Relaxed structures from a DFT study of a Ga vacancy near the interface of SiO2 on the polar faces of Al0.25Ga0.75N

They can include metastable forms and reference structures, such as a clean host or a free molecule. Learned potentials proposed many of the starting structures, and made any amorphous part.

A periodic cell (Al20Ga58H6N75O73Si33, charge +1), relaxed in r2SCAN:
265
Lattice="11.4786 0 0 -0.4415 11.4701 0 0.8757 -0.6175 24.9292" pbc="T T T"
N 2.032 8.764 0.301
N 8.515 7.164 0.493
N 4.699 11.333 0.473
N 9.399 4.151 0.693
N 3.3 5.708 0.74
N 0.155 6.437 0.695
N 5.564 7.814 0.729
N 1.881 0.394 0.839
N 6.24 4.871 0.763
N 7.792 10.327 0.841
N 10.375 1.132 0.937
N 7.234 1.905 0.88
N 1.036 3.387 0.856
N 10.743 9.567 0.862
N 4.126 2.693 0.962
Ga 1.943 7.054 1.24
Ga 10.299 7.709 1.234
Ga 3.724 0.829 1.317
Ga 11.158 4.694 1.338
Ga 8.03 5.407 1.263
Ga 7.228 8.517 1.336
Al 1.065 10.054 1.288
Ga 6.806 0.063 1.374
Ga 9.028 2.39 1.422
Ga 2.778 3.977 1.438
Al 5.023 6.163 1.416
Al 0.601 1.644 1.451
Ga 5.905 3.149 1.51
Al 9.487 10.861 1.451
N 1.988 7.012 3.246
N 10.297 7.715 3.22
N 1.122 9.976 3.205
N 6.797 0.082 3.318
N 3.738 0.844 3.29
N 0.644 1.632 3.321
N 11.184 4.684 3.288
N 8.048 5.442 3.257
N 5.026 6.196 3.314
N 7.201 8.48 3.288
N 9.459 10.793 3.324
N 8.991 2.4 3.364
N 5.922 3.19 3.423
N 2.818 3.992 3.372
N 4.153 9.211 3.574
Ga 1.963 0.317 3.888
Ga 10.343 1.118 3.942
Ga 9.408 4.207 3.933
Al 6.337 4.958 3.938
Al 3.275 5.747 3.918
Ga 0.184 6.475 3.873
Ga 8.546 7.212 3.907
Al 5.483 7.95 3.899
Al 2.378 8.744 3.907
Ga 10.796 9.495 3.868
Ga 7.683 10.264 3.94
Ga 4.597 11.033 3.941
Ga 7.229 1.87 3.981
Ga 4.131 2.649 3.953
Ga 1.042 3.426 3.951
N 1.953 0.336 5.837
N 6.345 4.96 5.835
N 3.246 5.753 5.825
N 5.456 8.003 5.828
N 10.79 9.509 5.822
N 10.337 1.108 5.878
N 7.212 1.834 5.917
N 4.128 2.646 5.895
N 1.008 3.438 5.886
N 9.459 4.209 5.884
N 0.203 6.443 5.857
N 8.55 7.237 5.866
N 2.403 8.728 5.853
N 7.643 10.306 5.898
N 4.619 11.022 5.927
Al 1.937 6.968 6.441
Al 4.161 9.246 6.441
Al 6.793 0.088 6.506
Ga 3.709 0.844 6.497
Ga 0.632 1.619 6.486
Ga 9.001 2.394 6.468
Ga 5.913 3.176 6.5
Ga 2.793 3.954 6.462
Al 11.199 4.692 6.461
Ga 8.099 5.456 6.528
Ga 5.026 6.226 6.521
Ga 10.329 7.738 6.469
Ga 7.212 8.501 6.519
Ga 1.065 10.032 6.477
Ga 9.453 10.777 6.464
N 1.942 6.957 8.345
N 6.78 0.104 8.402
N 0.665 1.575 8.432
N 8.994 2.38 8.39
N 2.824 3.916 8.402
N 11.2 4.668 8.351
N 10.296 7.771 8.425
N 4.196 9.229 8.37
N 1.081 10.094 8.444
N 9.458 10.763 8.404
N 3.686 0.885 8.452
N 5.88 3.222 8.456
N 8.052 5.44 8.485
N 5.074 6.239 8.516
N 7.155 8.478 8.486
Ga 2.4 8.761 8.93
Ga 10.326 1.099 8.993
Ga 7.224 1.908 9.039
Al 4.132 2.674 8.952
Ga 1.047 3.387 9.046
Ga 9.434 4.161 9.028
Ga 3.289 5.68 9.043
Ga 0.134 6.46 8.957
Ga 7.68 10.28 9.023
Ga 4.574 11.037 9.039
Al 1.972 0.37 9.072
Al 6.335 4.944 9.144
Ga 8.536 7.233 9.114
Ga 10.797 9.536 9.099
Al 5.436 8.006 9.16
N 4.093 2.731 10.79
N 10.312 1.117 10.897
N 9.45 4.101 10.942
N 0.164 6.495 10.888
N 2.377 8.688 10.866
N 7.71 10.289 10.94
N 2.006 0.395 11.02
N 7.266 1.915 10.99
N 1 3.31 10.997
N 3.214 5.721 11.03
N 4.545 11.024 11.027
N 6.327 4.928 11.105
N 8.549 7.244 11.06
N 10.846 9.582 11.109
Al 1.891 6.959 11.205
N 5.357 8.078 11.155
Ga 6.803 0.111 11.534
Ga 3.82 1.003 11.538
Ga 11.21 4.672 11.536
Al 0.562 1.536 11.584
Al 9.03 2.366 11.576
Ga 5.83 3.079 11.591
Ga 2.761 3.894 11.649
Ga 1.205 10.057 11.614
Ga 9.444 10.834 11.576
Ga 8.163 5.404 11.666
Ga 10.341 7.742 11.745
Ga 7.225 8.541 11.703
Al 3.957 9.339 11.667
Ga 4.986 6.216 11.811
O 5.064 1.953 13.027
O 2.659 9.779 13.106
O 11.718 0.947 13.2
H 2.788 3.794 13.177
O 6.948 -0.065 13.303
O 9.319 2.134 13.267
O 11.392 5.137 13.275
H 10.513 7.857 13.274
O 8.7 5.229 13.377
O 7.535 8.912 13.47
O 4.989 6.023 13.631
O 9.09 11.035 13.751
Si 10.301 1.08 13.982
Si 7.501 10.407 14.06
Si 10.086 5.229 14.202
Si 5.191 2.261 14.641
O 3.254 7.694 14.561
Si 2.989 9.279 14.673
O 6.372 3.4 14.753
Si 4.119 6.361 14.949
O 4.389 10.028 14.9
O 3.711 2.719 15.111
O 10.15 4.006 15.243
O 2.973 5.232 15.221
O 10.078 6.561 15.16
O 10.621 1.458 15.516
O 5.585 1.008 15.565
O 6.907 10.473 15.574
O 1.141 3.237 15.686
Si 2.677 3.749 15.809
O 1.869 9.537 15.804
O 7.733 5.593 15.859
Si 5.355 10.906 15.859
Si 11.06 2.953 16.034
Si 7.102 4.078 16.049
O 5.005 6.605 16.322
Si 8.919 6.675 16.275
O 8.612 8.271 16.502
O 10.893 9.66 16.617
O 8.116 3.02 16.733
O 5.893 4.287 17.112
Si 0.936 9.391 17.143
Si 9.451 9.398 17.336
O 4.852 10.553 17.343
O 2.987 3.777 17.37
O 10.604 3.068 17.593
Si 5.555 5.779 17.648
O 8.598 10.753 17.617
O 9.438 6.176 17.726
O 1.027 7.926 17.876
Si 9.041 2.973 18.079
O 1.405 10.535 18.213
O 6.891 6.292 18.463
Si 3.104 4.612 18.728
O 4.358 5.644 18.715
O 9.859 8.91 18.831
Si 5.348 -0.462 18.896
O 8.853 1.593 18.874
O 1.786 5.531 18.922
Si 8.397 5.788 18.911
Si 8.45 0.04 18.95
O 6.875 -0.068 19.146
O 4.457 0.885 19.1
O 8.542 4.175 19.062
Si 1.34 7.054 19.235
Si 1.658 -0.373 19.739
O 3.354 3.437 19.795
O 4.439 9.719 19.784
O 2.073 1.176 19.953
O 2.576 7.802 19.957
Si 3.555 1.858 20.055
O 11.544 6.877 20.242
Si 9.932 9.837 20.172
O 11.164 10.873 20.166
O 8.87 6.511 20.27
O 8.629 10.774 20.257
Si 3.238 9.088 20.676
O 2.124 10.255 20.775
Si 10.162 7.121 21.041
O 10.03 8.715 21.312
O 4.322 1.915 21.475
O 5.807 -0.216 22.043
O 3.583 8.613 22.202
O 10.078 6.438 22.543
Si 5.225 1.18 22.566
O 1.413 7.331 23.141
O 5.346 4.216 23.222
O 6.145 8.674 23.241
O 11.482 4.257 23.293
O 2.754 4.764 23.346
O 10.168 1.911 23.396
O 6.41 1.971 23.366
O 8.777 4.123 23.397
O 7.379 6.28 23.407
O 8.256 -0.55 23.528
O 1.538 0.936 23.526
Si 2.574 8.398 23.473
Ga 6.054 10.427 23.482
O 4.691 6.637 23.607
O 8.76 8.326 23.576
O 1.94 9.91 23.564
O 10.37 10.345 23.626
O 4.112 0.663 23.697
Ga 7.013 3.751 23.733
Ga 1.162 5.586 23.662
Si 8.951 6.735 23.675
Si 10.199 3.457 23.804
Ga 11.275 0.6 23.876
Si 4.206 5.105 23.868
Si 6.145 7.278 23.933
Si 2.701 -0.043 24.001
Si 8.892 9.853 23.991
H 8.072 1.245 24.783
H 1.939 2.752 24.759
H 11.57 9.047 24.77
H 5.1 2.099 24.876

A periodic cell (Al20Ga58H6N75O73Si33, charge -1), relaxed in r2SCAN:
265
Lattice="11.4786 0 0 -0.4415 11.4701 0 0.8757 -0.6175 24.9292" pbc="T T T"
N 2.059 8.785 0.301
N 8.509 7.169 0.493
N 4.669 11.305 0.494
N 9.395 4.156 0.697
N 3.291 5.718 0.74
N 0.157 6.45 0.705
N 5.536 7.818 0.721
N 1.869 0.4 0.843
N 6.233 4.87 0.768
N 7.774 10.328 0.845
N 10.364 1.136 0.947
N 7.226 1.903 0.888
N 1.028 3.393 0.862
N 10.733 9.579 0.867
N 4.112 2.698 0.973
Ga 1.952 7.088 1.23
Ga 10.293 7.718 1.228
Ga 3.722 0.827 1.319
Ga 11.153 4.709 1.336
Ga 8.02 5.414 1.257
Ga 7.191 8.516 1.33
Al 1.07 10.045 1.275
Ga 6.777 0.062 1.373
Ga 9.012 2.397 1.422
Ga 2.775 3.99 1.438
Al 5.018 6.178 1.407
Al 0.593 1.648 1.455
Ga 5.895 3.149 1.51
Al 9.47 10.859 1.451
N 10.288 7.721 3.22
N 1.115 9.981 3.204
N 6.787 0.09 3.321
N 3.73 0.853 3.296
N 0.636 1.639 3.325
N 11.177 4.692 3.29
N 8.04 5.448 3.256
N 5.019 6.204 3.313
N 1.985 7.022 3.25
N 7.188 8.484 3.287
N 9.448 10.797 3.327
N 8.982 2.408 3.367
N 5.914 3.198 3.428
N 2.81 4.002 3.377
N 4.146 9.224 3.546
Ga 1.96 0.319 3.88
Ga 10.333 1.123 3.934
Ga 4.122 2.652 3.948
Ga 1.036 3.435 3.946
Ga 9.401 4.216 3.928
Al 6.326 4.969 3.932
Al 3.269 5.76 3.912
Ga 0.186 6.488 3.863
Ga 8.532 7.222 3.899
Al 5.452 7.978 3.892
Al 2.399 8.76 3.896
Ga 10.795 9.501 3.858
Ga 7.666 10.268 3.933
Ga 4.584 11.018 3.934
Ga 7.217 1.871 3.977
N 1.946 0.34 5.834
N 6.34 4.962 5.834
N 3.241 5.758 5.827
N 5.455 7.999 5.83
N 10.782 9.514 5.819
N 10.329 1.113 5.876
N 7.206 1.839 5.919
N 4.121 2.652 5.897
N 1.002 3.443 5.886
N 9.454 4.214 5.883
N 0.198 6.447 5.856
N 8.544 7.241 5.863
N 2.388 8.731 5.851
N 7.633 10.309 5.897
N 4.615 11.034 5.93
Al 1.932 6.979 6.435
Al 4.156 9.251 6.409
Al 6.779 0.091 6.5
Ga 3.707 0.845 6.489
Ga 0.627 1.622 6.474
Ga 8.993 2.4 6.46
Ga 5.907 3.181 6.494
Ga 2.788 3.961 6.455
Al 11.193 4.697 6.455
Ga 8.092 5.462 6.523
Ga 5.025 6.236 6.514
Ga 10.321 7.741 6.458
Ga 7.199 8.5 6.514
Ga 1.061 10.032 6.463
Ga 9.442 10.78 6.452
N 11.194 4.667 8.347
N 1.939 6.954 8.345
N 6.778 0.108 8.401
N 0.659 1.578 8.426
N 8.989 2.384 8.387
N 2.82 3.916 8.4
N 10.291 7.77 8.415
N 4.193 9.229 8.36
N 1.075 10.097 8.437
N 9.452 10.767 8.398
N 3.679 0.887 8.452
N 5.876 3.224 8.456
N 8.048 5.442 8.484
N 5.072 6.238 8.518
N 7.153 8.479 8.485
Al 4.126 2.675 8.947
Ga 0.126 6.461 8.948
Ga 2.398 8.762 8.906
Ga 10.321 1.103 8.978
Ga 7.22 1.909 9.032
Ga 1.042 3.391 9.041
Ga 9.428 4.164 9.025
Ga 3.287 5.679 9.037
Ga 7.673 10.281 9.011
Ga 4.571 11.036 9.018
Al 1.965 0.37 9.053
Al 6.332 4.947 9.142
Ga 8.53 7.238 9.114
Al 5.433 8.007 9.146
Ga 10.79 9.535 9.078
N 4.095 2.727 10.788
N 10.311 1.118 10.889
N 9.445 4.101 10.941
N 0.163 6.486 10.877
N 2.374 8.688 10.851
N 7.705 10.289 10.934
N 1.996 0.388 11.009
N 7.266 1.914 10.987
N 1.002 3.307 10.992
N 3.213 5.718 11.03
N 4.543 11.02 11.02
N 6.326 4.928 11.108
N 8.55 7.24 11.06
N 10.838 9.574 11.085
Al 1.888 6.954 11.172
N 5.354 8.077 11.152
Ga 6.802 0.111 11.526
Ga 3.811 0.996 11.499
Ga 11.209 4.671 11.528
Ga 9.445 10.829 11.534
Al 0.559 1.539 11.572
Al 9.03 2.367 11.566
Ga 5.829 3.079 11.586
Ga 1.189 10.046 11.57
Ga 2.758 3.89 11.662
Ga 8.171 5.404 11.667
Ga 7.228 8.536 11.692
Al 3.954 9.333 11.655
Ga 4.984 6.214 11.802
Ga 10.344 7.738 11.753
O 5.082 1.969 13.039
O 2.682 9.746 13.107
O 11.718 0.957 13.193
H 2.803 3.778 13.181
O 6.948 -0.069 13.3
O 9.311 2.128 13.261
O 11.392 5.13 13.272
H 10.552 7.853 13.267
O 8.694 5.247 13.387
O 7.531 8.908 13.466
O 4.991 6.034 13.633
O 9.091 11.032 13.761
Si 10.298 1.076 13.97
Si 7.506 10.404 14.049
Si 10.085 5.231 14.195
Si 5.209 2.263 14.646
O 3.271 7.694 14.622
Si 3.001 9.277 14.678
O 6.385 3.406 14.774
O 4.389 10.043 14.919
Si 4.138 6.355 14.962
O 3.732 2.707 15.141
O 10.154 3.999 15.235
O 2.994 5.225 15.24
O 10.094 6.549 15.178
O 10.626 1.455 15.508
O 5.613 1.012 15.576
O 6.919 10.466 15.57
O 1.153 3.232 15.685
Si 2.69 3.741 15.816
O 1.869 9.545 15.802
O 7.747 5.585 15.89
Si 5.374 10.909 15.866
Si 11.067 2.95 16.02
Si 7.12 4.07 16.069
O 5.037 6.583 16.333
Si 8.941 6.665 16.288
O 8.622 8.261 16.518
O 10.898 9.661 16.626
O 8.133 3.006 16.747
O 5.917 4.268 17.144
Si 0.945 9.395 17.145
Si 9.457 9.394 17.346
O 2.985 3.772 17.382
O 4.886 10.552 17.356
O 10.623 3.06 17.587
O 8.596 10.745 17.628
Si 5.577 5.764 17.665
O 9.459 6.173 17.742
O 1.041 7.934 17.886
Si 9.065 2.965 18.086
O 1.414 10.547 18.207
O 6.909 6.28 18.485
Si 3.114 4.607 18.738
O 4.372 5.635 18.723
O 9.869 8.91 18.839
Si 5.36 -0.464 18.911
O 8.88 1.585 18.883
O 1.802 5.535 18.927
Si 8.42 5.784 18.927
Si 8.461 0.036 18.966
O 4.465 0.883 19.09
O 8.571 4.169 19.07
O 6.886 -0.058 19.167
Si 1.356 7.059 19.249
Si 1.672 -0.371 19.739
O 3.366 3.433 19.803
O 4.444 9.718 19.792
O 2.092 1.175 19.958
O 2.595 7.804 19.961
Si 3.578 1.853 20.068
O 11.554 6.871 20.241
Si 9.949 9.836 20.182
O 11.171 10.884 20.151
O 8.89 6.514 20.279
O 8.643 10.767 20.268
Si 3.25 9.085 20.705
O 2.126 10.247 20.768
Si 10.182 7.118 21.063
O 10.066 8.716 21.316
O 4.366 1.905 21.467
O 5.773 -0.255 22.077
O 3.581 8.617 22.222
Si 5.245 1.165 22.589
O 10.079 6.437 22.553
O 1.41 7.334 23.108
O 6.163 8.65 23.213
O 5.319 4.162 23.253
O 11.474 4.275 23.297
O 6.449 1.94 23.36
O 10.179 1.921 23.389
O 8.768 4.11 23.395
O 2.744 4.762 23.35
O 7.386 6.277 23.389
O 8.222 -0.563 23.527
O 1.526 0.933 23.524
Si 2.564 8.392 23.505
Ga 6.016 10.39 23.531
O 4.7 6.612 23.568
O 8.777 8.33 23.567
O 1.938 9.919 23.557
O 10.344 10.359 23.624
O 4.092 0.697 23.701
Ga 7.001 3.729 23.745
Ga 1.163 5.606 23.676
Si 8.942 6.74 23.684
Si 10.197 3.465 23.809
Ga 11.266 0.603 23.894
Si 4.203 5.097 23.868
Si 6.14 7.264 23.932
Si 2.695 -0.038 24.009
Si 8.868 9.858 23.999
H 8.053 1.244 24.791
H 1.935 2.76 24.766
H 11.559 9.058 24.774
H 5.076 2.108 24.887

A periodic cell (Al20Ga58H6N75O73Si33, charge +1), relaxed in r2SCAN:
265
Lattice="11.4786 0 0 -0.4415 11.4701 0 0.8757 -0.6175 24.9292" pbc="T T T"
N 8.546 7.166 0.445
N 9.438 4.081 0.651
N 6.279 4.848 0.744
N 0.206 6.387 0.714
N 5.529 7.873 0.664
N 1.111 3.318 0.834
N 3.322 5.765 0.776
N 1.99 0.266 0.898
N 10.483 1.078 0.9
N 7.213 1.764 0.889
N 4.169 2.641 0.947
N 10.913 9.522 0.862
N 7.847 10.322 0.859
Ga 8.086 5.378 1.221
Ga 10.365 7.678 1.229
Ga 11.205 4.641 1.336
Ga 7.234 8.475 1.298
N 4.516 10.752 1.35
Ga 9.069 2.312 1.372
Ga 2.839 3.995 1.438
Al 5.077 6.209 1.371
Ga 1.937 7.234 1.396
Al 1.329 9.82 1.381
Al 9.613 10.797 1.438
Ga 6.867 -0.036 1.535
Ga 3.7 0.879 1.488
Al 0.699 1.563 1.458
Ga 5.959 3.13 1.508
N 3.758 9.98 2.02
N 8.094 5.442 3.22
N 10.335 7.705 3.219
N 4.151 9.349 3.232
N 0.703 1.622 3.322
N 9.043 2.385 3.322
N 11.227 4.662 3.281
N 5.063 6.241 3.286
N 7.235 8.497 3.255
N 1.158 9.976 3.31
N 9.514 10.779 3.313
N 6.871 0.105 3.438
N 3.773 0.908 3.416
N 5.968 3.21 3.421
N 2.868 4.001 3.368
N 2.015 6.973 3.402
Al 5.519 7.996 3.845
Ga 10.392 1.111 3.942
Ga 9.449 4.196 3.917
Al 6.38 4.99 3.923
Ga 0.205 6.45 3.914
Ga 8.58 7.211 3.895
Ga 10.841 9.482 3.899
Ga 1.987 0.311 3.966
Ga 7.297 1.916 4.018
Ga 4.179 2.707 4.016
Ga 1.089 3.421 3.961
Al 3.32 5.745 3.95
Al 2.386 8.727 3.968
Ga 7.759 10.258 3.982
Ga 4.675 11.162 4.095
N 6.377 4.987 5.822
N 5.451 8.058 5.76
N 10.821 9.509 5.848
N 1.982 0.349 5.893
N 10.369 1.114 5.878
N 7.244 1.859 5.944
N 4.168 2.671 5.943
N 1.043 3.446 5.893
N 9.489 4.213 5.871
N 3.292 5.752 5.851
N 0.218 6.445 5.887
N 8.566 7.249 5.854
N 2.465 8.747 5.869
N 7.683 10.313 5.924
N 4.65 11.031 5.989
Al 1.97 6.975 6.446
Al 6.839 0.106 6.547
Ga 0.655 1.634 6.519
Ga 9.04 2.406 6.491
Ga 5.952 3.212 6.534
Ga 2.82 3.971 6.502
Al 11.225 4.694 6.481
Ga 8.131 5.466 6.533
Ga 5.062 6.261 6.518
Ga 10.343 7.741 6.494
Ga 7.222 8.507 6.522
Al 4.191 9.259 6.509
Ga 1.097 10.034 6.507
Ga 9.493 10.784 6.496
Ga 3.729 0.871 6.552
N 1.963 6.963 8.346
N 6.808 0.118 8.43
N 9.021 2.391 8.407
N 2.839 3.928 8.428
N 11.219 4.668 8.366
N 10.314 7.775 8.439
N 4.224 9.238 8.407
N 9.484 10.775 8.427
N 3.708 0.898 8.489
N 0.685 1.587 8.457
N 5.906 3.241 8.481
N 8.076 5.449 8.488
N 5.102 6.259 8.513
N 7.172 8.485 8.485
N 1.105 10.102 8.463
Ga 2.417 8.76 8.942
Ga 10.348 1.111 9.021
Al 4.15 2.693 8.976
Ga 0.154 6.464 8.973
Ga 7.703 10.284 9.04
Al 1.989 0.377 9.099
Ga 7.251 1.923 9.063
Ga 1.063 3.398 9.085
Ga 9.455 4.173 9.055
Ga 3.313 5.696 9.057
Ga 8.554 7.244 9.135
Ga 10.819 9.539 9.118
Ga 4.6 11.053 9.068
Al 6.358 4.968 9.163
Al 5.463 8.012 9.187
N 4.106 2.747 10.802
N 10.326 1.126 10.922
N 0.184 6.491 10.901
N 2.392 8.69 10.865
N 2.015 0.399 11.044
N 7.281 1.926 11.009
N 1.016 3.315 11.03
N 9.459 4.11 10.965
N 3.234 5.733 11.038
N 7.724 10.294 10.957
N 6.337 4.95 11.125
N 8.567 7.248 11.075
N 10.859 9.581 11.114
N 4.556 11.033 11.051
Al 1.906 6.962 11.208
N 5.373 8.084 11.175
Ga 6.82 0.12 11.549
Ga 3.828 1.02 11.541
Al 0.574 1.543 11.617
Al 9.044 2.377 11.599
Ga 5.842 3.098 11.589
Ga 11.223 4.68 11.564
Ga 1.209 10.052 11.622
Ga 9.465 10.834 11.569
Ga 2.776 3.908 11.683
Ga 8.183 5.415 11.688
Ga 7.248 8.541 11.72
Al 3.969 9.34 11.664
Ga 4.991 6.225 11.84
Ga 10.362 7.743 11.778
O 5.064 1.981 13.025
O 2.605 9.742 13.1
O 11.715 0.946 13.23
H 2.826 3.835 13.203
O 6.951 -0.068 13.319
O 9.313 2.127 13.291
O 11.378 5.144 13.308
H 10.559 7.855 13.293
O 8.676 5.245 13.412
O 7.535 8.904 13.492
O 4.934 6.058 13.672
O 9.084 11.029 13.801
Si 10.294 1.072 14.005
Si 7.499 10.399 14.073
Si 10.065 5.237 14.223
Si 5.176 2.306 14.624
O 3.208 7.705 14.672
Si 2.946 9.29 14.666
O 6.339 3.456 14.757
O 4.35 10.065 14.809
Si 4.084 6.367 15.006
O 3.694 2.713 15.129
O 10.052 6.555 15.206
O 10.124 4.007 15.266
O 2.96 5.226 15.321
O 5.627 1.055 15.514
O 10.606 1.455 15.544
O 6.857 10.454 15.58
O 1.121 3.237 15.725
O 1.819 9.6 15.784
Si 5.311 10.947 15.766
Si 2.662 3.724 15.852
O 7.686 5.594 15.903
Si 11.035 2.955 16.049
Si 7.067 4.08 16.074
Si 8.876 6.669 16.289
O 4.973 6.597 16.387
O 8.529 8.264 16.498
O 10.799 9.673 16.527
O 8.08 3.01 16.755
O 5.861 4.261 17.15
Si 0.831 9.386 17.062
O 4.664 10.681 17.216
Si 9.382 9.404 17.278
O 2.974 3.674 17.425
O 10.575 3.065 17.615
O 8.57 10.78 17.58
Si 5.497 5.741 17.696
O 0.869 7.881 17.724
O 9.375 6.195 17.76
Si 9.014 2.969 18.091
O 1.246 10.489 18.203
O 6.819 6.263 18.533
Si 5.227 -0.308 18.742
Si 3.02 4.565 18.75
O 1.688 5.495 18.834
O 4.291 5.577 18.759
O 9.798 8.93 18.781
O 6.783 -0.004 18.94
Si 8.364 0.056 18.875
O 8.839 1.584 18.904
Si 8.34 5.772 18.932
O 4.398 1.04 19.092
O 8.509 4.162 19.082
Si 1.229 7.027 19.076
O 4.292 9.862 19.586
Si 1.493 -0.401 19.718
O 2.52 7.806 19.662
O 1.976 1.121 19.947
O 3.194 3.445 19.906
Si 3.422 1.859 20.114
Si 9.802 9.838 20.125
O 10.98 10.936 20.144
O 11.499 6.93 20.177
O 8.409 10.684 20.22
O 8.824 6.494 20.292
Si 3.122 9.102 20.378
O 1.931 10.139 20.718
Si 10.127 7.132 21.009
O 9.927 8.728 21.27
O 6.008 0.004 21.608
O 4.094 1.779 21.595
O 3.735 8.587 21.78
Ga 6.522 10.273 22.436
Si 5.248 1.125 22.506
O 10.097 6.508 22.536
O 1.796 7.168 23.072
Si 3.143 7.997 23.137
O 6.037 8.717 23.112
O 11.482 4.312 23.242
O 10.526 1.846 23.341
O 6.279 2.079 23.295
O 8.81 3.914 23.328
O 5.485 4.625 23.256
O 7.399 6.345 23.301
O 1.808 0.172 23.37
O 2.82 4.631 23.389
O 8.267 -0.579 23.47
O 8.668 8.374 23.559
O 10.4 10.281 23.637
O 4.457 0.229 23.673
Ga 7.028 3.778 23.724
Ga 1.244 5.521 23.718
Si 8.96 6.789 23.658
O 4.43 6.911 23.661
Si 10.286 3.384 23.76
Ga 11.544 0.466 23.861
Si 6.198 7.349 23.915
Si 4.187 5.171 23.956
Si 8.925 9.867 24.043
Si 3.061 -0.482 24.096
O 2.872 9.322 24.103
H 2.044 2.749 24.741
H 8.033 1.099 24.796
H 11.767 8.983 24.769
H 5.153 2.014 24.858
